First-principles data

When CoF6KNi (space group P4/nmm, #129) is calculated with r²SCAN+U, the calculated lowest direct bandgap is 1.17 eV.

When CsF7Y2 (space group Cmmm, #65) is calculated with HSE06, the calculated lowest direct bandgap is 8.91 eV and the theoretical density is 4.12 g/cc.

We ran HSE06 on Au2KRbS6 (space group C2, #5) and found that its calculated lowest direct bandgap is 2.90 eV.

When CoMnPN3 (space group Cc) is calculated with HSE06, the calculated lowest direct bandgap is 2.65 eV.

When LuO3Sb (space group Pnma, #62) is calculated with r2SCAN, the calculated lowest direct bandgap is 3.20 eV.

When F6FeLiMg (space group P42nm, #102) is calculated with PBE, the calculated lowest direct bandgap is 1.66 eV.

We ran HSE06 on FSeTl3 (space group Cmcm, #63) and found that its calculated lowest direct bandgap is 1.43 eV.

When Ca4CdSb4 (space group Cmce, #64) is calculated with HSE06, the calculated lowest direct bandgap is 0.31 eV.